B3LYP-D4/C-PCM run on second transition state in the aqueous cleavage of the Si-O bond of Si(OH)3-OSi(OH)3 (a cluster model of SiO2) by acid hydrolysis with H3O⁺, no further explicit waters, etchant at 1 mol/L, associative path; at this point: Si-O breaks finished: Si–O distance to the leaving group = 2.280 Å, imaginary-mode frequency ν_i (magnitude) = 129 1/cm
B3LYP-D4/C-PCM run on third transition state in the aqueous cleavage of the Si-O bond of SiF3-OAs(OH)2 (a cluster model of arsenic-doped oxide) by HF with H3O⁺, 3 further explicit waters, etchant at 1 mol/L, its parts already together, associative path; at this point: Si-O forms finished: Si–O distance to the leaving group = 1.755 Å, imaginary-mode frequency ν_i (magnitude) = 65 1/cm, incipient Si–O bond length = 2.954 Å, ∠(incoming group···central atom–leaving group) = 70 deg